## monoclinic Ir2 Ni1 Pt1 Si4 [Pm], biaxial ε∥ = -1.6%, (100) plane
DFT (PBE) results
theoretical band gap: 0.00 eV